Simulation summary

NaMn2SbSe (space group I4mm, No. 107) was studied in DFT-r2SCAN, where its hole mass in the heaviest direction equals 23.62 mₑ, its holes' distance to the next band at their edge equals 0.62 eV, its electrons' least distance to the next band, among the states near their edge equals 0.13 eV and its holes' least distance to the next band, among the states near their edge equals 0.52 eV.
AgZn2InTe4 (space group I-42m, No. 121) was studied in r²SCAN+rVV10, where its mean electron effective mass equals 0.10 electron masses.